First-principles data

Crystal, Space group, Case, Method, Result
tantalum vanadium oxide (Ta3VO10), Amm2, -, PBE+U, calculated smallest direct gap 2.101 eV
ordered GeS0.125Se0.375Te0.5, Pm, -, HSE06@PBE, calculated smallest direct gap 0.709 eV
Cs3La3Si2Br4, Cc, -, PET-OMat-S+D3(BJ) (machine-learned potential), shear modulus (Hill average) 7.23 GPa; Young's modulus (Hill average) 19.25 GPa
ScInAl2O6, R3, -2% biaxial strain in the (11-20) plane, DFT-PBEsol, lowest optical phonon at the zone centre (negative if imaginary) 165.4 cm⁻¹